* AlPt₂Ti (Fm3̄m): GW (G₀W₀@PBEsol) computed band gap 0.00 eV
* Au₅Hf (Cmmm): DFT-HSE06 computed band gap 0.00 eV